Task: estimate the RPBE result for a Si dangling bond (backed by two Si and one O) near the interface of HfO2/SiO2 on Si(001) (0.5 Å into the Si from interface 4, the lower (001) face of Si against SiO2, total charge 0, reaction: Si-H + H2O → Si-OH + H2) (remark: one path at one site in one model; more than one step, with one saddle converged; not checked against measurements).
Answer: forward activation energy 2.26 eV

Q: What does r²SCAN give for an O atom (neighbours In at 2.09 Å (which has 3 O), In at 2.12 Å (6 O), In at 2.14 Å (5 O); 2.69 Å from the defect) at an O vacancy (charge +1; the missing O was bonded to 3 In; nearest metals In at 1.9 Å, In at 2.1 Å, In at 2.3 Å, In at 3.4 Å and In at 3.4 Å) in amorphous In-Ga-O with In:Ga = 2:1 (remark: a learned potential made the glass; this form is never the stable one in HSE06)?
A: The s-projected atomic spin population (PAW sphere) is 0.006 electrons and the atomic p spin population (PAW sphere) is 0.046 electrons.

Task: estimate the r2SCAN+rVV10//rev-vdW-DF2 result for the step Sc(CH3NC(CH3)NCH2)* → Sc* + CH3NC(CH3)NCH2* on the Al/Sc-terminated Al3Sc(111) surface (remark: the same calculation in rev-vdW-DF2 missed its lab check; no saddle was found on the path).
Answer: forward barrier on the proposed reaction coordinate, measured from the adsorbed reactant 1.22 eV

Task: estimate the PBEsol ΔSCF on r2SCAN geometries result for a pair made of a sulfur-on-oxygen substitution and a sulfur-on-oxygen substitution in alpha-quartz SiO2 (charge 0, atom: Si with 3 O at 1.61 to 1.62 Å and 1 S at 2.09 Å, 2.1 Å from the defect) (remark: such values missed their lab check; the frozen core may make Si's shifts 10 to 20% too large).
Answer: Si 2p BE shift vs. pristine crystal -0.34 eV

Task: estimate the rev-vdW-DF2//r2SCAN+rVV10 result for TiBr4 adsorbed on a free monolayer of MoS2 (coverage 0.72 per nm², intact) (remark: not checked against measurements).
Answer: E_ad (negative values indicate attraction to the surface) -0.46 eV

Q: What does rev-vdW-DF2 give for *Nb(CO)3 → *Nb(CO)2 + *CO on the Si-terminated (10-12) facet of NbSi2?
A: The transition-state Nb–C bond length for the bond being broken is 2.80 angstrom, the magnitude of the TS imaginary frequency with the slab atoms held fixed is 75 cm^-1, the net atomic Bader charges summed over the adsorbate in the transition state is -0.03 e and the ΔZPE‡ (forward) is -0.02 eV.

Q: What does HSE06 on r2SCAN geometries give for LiNbO3 (#161) (LiNbO3-type crystal, [2-1-10] shear loading on (0001), cell otherwise free to relax) (remark: on a coarse k-mesh that may miss the band edges)?
A: The E_g at the highest stress reached with r2SCAN is 4.92 eV.

Q: What does PBEsol on HSE06 geometries give for Zn on Si's site next to a vacancy of Si in diamond cubic Si (Fd-3m) (charge -1, spin 1/2, about Cs symmetry, nucleus: Zn with 6 Si at 2.72 to 2.78 Å, part of the defect, 2.78 Å from the atom with the most spin)?
A: The C_Q(⁶⁷Zn) is -3.15 MHz and the local spin population from Voronoi analysis is 0.021 electrons.

Q: What does HSE06 on r2SCAN geometries give for an O atom (bonded to 2 Ga and 1 Zn; 3.74 Å from the defect) at an O vacancy (charge +2; the missing O was bonded to 1 Ga and 2 Zn; nearest metals Zn at 2.4 Å, Zn at 2.6 Å, Ga at 2.8 Å, Ga at 3.4 Å and Ga at 3.4 Å) in amorphous multicomponent oxide with In, Ga and Zn cations in a mole ratio of 1:3:2 (remark: such values missed their lab check; a learned potential made the glass)?
A: The ¹⁷O quadrupolar coupling constant C_Q is 6.66 MHz.

Q: What does PBEsol ΔSCF on r2SCAN+rVV10 geometries give for a Si atom (bonded to 3 H and N; one of 2 alike) of intact adsorbed trisilylamine on hydroxylated monoclinic HfO2(-111), with 2.3 terminal OH and 2.3 bridging OH per nm² (coverage 0.76 per nm²) (remark: its lab check passed, but had no case like this)?
A: The Si 2p3/2 core ionization energy (relative to the vacuum level of the surface with no adsorbate, calibrated using one experimental peak) is 105.44 eV.

Q: What does HSE06 give for interstitial In inside the layer in free-standing monolayer InSe (remark: the same atoms are lower as another defect; not checked against measurements)?
A: The energy of formation when neutral, from solid indium is 2.75 eV, the neutral-state formation energy at the In-rich chemical potential limit is 2.75 eV and the neutral-state formation energy at the Se-rich chemical potential limit is 4.04 eV.

Task: estimate the ωB97M-V//ωB97X-D3(BJ) result for the reaction FeF2(CO)2⁺(g) → FeF(CO)2(g) + F⁺(g) (remark: not checked against measurements; a ground state's spin is unsure).
Answer: reaction energy for dissociation at 0 K 12.88 eV

Task: estimate the HSE06 on r2SCAN geometries result for the nearest metal to an H on metal at an O vacancy holding two H (charge 0) in low-density amorphous InGaZnO4 (4.75 g/cm³) (remark: such values missed their lab check; a learned potential made the glass).
Answer: maximum absolute ⁷¹Ga quadrupolar coupling constant C_Q among 6 sites where that atom is Ga 38.8 MHz and 1σ width of the distribution of ⁷¹Ga quadrupolar coupling magnitudes C_Q over 6 sites where that atom is gallium 9.9 MHz

Task: estimate the r2SCAN ΔSCF result for the nearest metal to an H on metal at interstitial H (charge -1) in amorphous In-Ga-O with In:Ga = 1:2 (remark: not checked against measurements; a learned potential made the glass; without the cell's charged background, about 0.2 eV higher per unit of positive charge; some sites include a lasting rearrangement of the glass; most sites probably have a lower form).
Answer: ΔE_B(Ga 2p) relative to the Ga average in the defect-free film (mean of 4 sites where the atom is Ga) -0.37 eV, Ga 2p CLS (min. of 4 Ga sites, site BE minus average Ga BE in the defect-free film) -0.59 eV, highest Ga 2p core-level shift among 4 Ga sites, relative to the mean Ga 2p binding energy of the defect-free film 0.01 eV, ΔE_B(In 3d) relative to the In average in the defect-free film (mean of 4 sites where the atom is In) -0.19 eV, In 3d CLS (min. of 4 In sites, site BE minus average In BE in the defect-free film) -0.69 eV and highest In 3d core-level shift among 4 In sites, relative to the mean In 3d binding energy of the defect-free film 0.29 eV

Task: estimate the scalar-relativistic Hartree-Fock result for a single gas-phase pair of neutral Kr and Cd atoms (lowest state identified, spin-unrestricted SCF) (remark: unlike r2SCAN's).
Answer: number of spin-up minus spin-down electrons with the atoms 0.5 Å apart 4, number of spin-up minus spin-down electrons with the atoms 0.6 Å apart 0.00 and number of spin-up minus spin-down electrons with the atoms 0.7 Å apart 0.00

Task: estimate the ωB97M-V/SMD//B3LYP-D4 with no outer waters and a literature proton hydration energy result for the aqueous half-reaction [Ru(OH)(H2O)5]²⁺ + e⁻ ⇌ [Ru(OH)(H2O)5]⁺ (remark: this method missed its lab check; the method's mean absolute error on like measurements is 0.49 V).
Answer: E⁰ vs. standard hydrogen electrode 0.20 V

Task: estimate the HSE06 ΔSCF on r2SCAN+rVV10 geometries result for a Zr atom (bonded to 4 N, and to 3 O of the surface) of intact adsorbed Zr(NMe2)4 on bare, unpassivated (0001) surface of the α polymorph of Al2O3 (at a coverage of 0.73/nm²) (remark: not checked against measurements; less sure for a transition metal in a compound).
Answer: core-level Zr 3d5/2 binding-energy shift (relative to Zr bonded to 4 N in gaseous Zr(NMe2)4) 1.81 eV

Q: What does PBEsol give for wurtzite AlN doped with 33.3% La on the cation sites ((0001) epitaxial film, -1% biaxial strain, alloy modeled by one Al32La16N48 SQS) (remark: not checked against measurements)?
A: The longitudinal bulk acoustic wave velocity along the c axis, open circuit is 6.97 km s⁻¹.

Q: What does PBE0-D3(BJ)//ωB97X-D3(BJ) give for gaseous RhCl3 (remark: a ground state's spin is unsure)?
A: The singlet–triplet gap (E_T − E_S) is -10.5 kJ mol⁻¹ and the energy of the quintet relative to the singlet is 11.1 kJ/mol.

Task: estimate the HSE06 result for a Ga vacancy near the interface of Al2O3 on GaN(0001) (6.1 Å into the GaN from interface 1, the Ga face, (0001), of GaN against Al2O3, at a site bonded to 4 N) (remark: one site in one model; this method missed its lab check).
Answer: Fermi level position above the GaN VBM where the stable charge state changes between 0 and -1 1.41 eV, (0/-1) charge transition level below the CBM of GaN 1.80 eV, trap energy E_T − E_V for the 0/-1 transition, with respect to the a-Al2O3 valence band 1.78 eV, E_CBM(a-Al2O3) − ε(0/-1) 3.66 eV, Fermi level position above the GaN VBM where the stable charge state changes between -1 and -2 1.82 eV and (-1/-2) charge transition level below the CBM of GaN 1.39 eV

Q: What does HSE06 ΔSCF give for a Si atom (bonded to 3 O at 1.70 to 1.74 Å; 1.7 Å from the defect's centre; 1.7 Å into the amorphous SiO2 from the interface) at an O vacancy (charge -1; spin moment 1 μB; 2.7 Å into the amorphous SiO2 from the interface) in a stack of SiO2/Si3N4 stack (remark: atoms' shifts narrowly missed their lab check; one small model of the interface; the mean of any spin-split line; the frozen core made Si's shifts 12% too large in test molecules; includes this model's interface dipole)?
A: The Si 2p binding energy shift relative to the average inside the defect-free amorphous Si3N4 is -1.49 eV.

Task: estimate the ωB97M-V//ωB97X-D3(BJ) result for the RuBr⁺ + O + 2e⁻ channel in electron ionization of gaseous RuOBr (remark: not checked against measurements; a ground state's spin is unsure).
Answer: 0 K thermochemical limit for the reaction 12.55 eV

Task: estimate the transition-state theory on r2SCAN-D4//PBE0-D3(BJ) result for the gas-phase reaction AlMe2(NEt2) → AlMe2(NHEt) + C2H4 (remark: not checked against measurements).
Answer: lg(k∞/s⁻¹) at T = 200 °C -17.3, lg(k∞/s⁻¹) at T = 300 °C -11.9 and lg(k∞/s⁻¹) at T = 400 °C -8.1

Task: estimate the HSE06 on r2SCAN geometries result for an In atom (neighbours O at 2.05, 2.07, 2.15, 2.21 and 2.33 Å; nearest metal In at 3.16 Å; 2.75 Å from the defect) at interstitial H (charge +1; as a hydroxyl; nearest metals Ga at 2.5 Å, Zn at 2.6 Å, In at 2.7 Å, Zn at 2.8 Å and In at 3.0 Å) in amorphous multicomponent oxide with In, Ga and Zn cations in a mole ratio of 2:1:1 (remark: such values missed their lab check, which had only other elements; a learned potential made the glass; includes a lasting rearrangement of the glass; the sign means little, as η is near 1).
Answer: C_Q (e²qQ/h) of ¹¹⁵In 209 MHz and quadrupolar asymmetry parameter η_Q 0.98